* SiH2(NHtBu)2 adsorbed on α-cristobalite SiO2(101) with 2.4 OSiMe3 and 2.4 OH per nm², coverage 0.61 per nm², intact: r2SCAN+rVV10 (remark: not checked against measurements; distant slab atoms move, so it may depend on the cell's size; one of several forms of this termination) binding energy to the surface (negative if bound) -0.54 eV